First-principles data

When a (11-20) slab of magnesium germanium nitride (MgGeN2) in P3m1, trigonal (t_film = 9.7 Å) is calculated with r2SCAN+D3(BJ), the E_vac − E_CBM is 3.75 eV.
When BaAgAs in P6_3/mmc, hexagonal is calculated with PET-MAD-S 1.6 (machine-learned potential), the heat of formation is -0.96 eV/atom.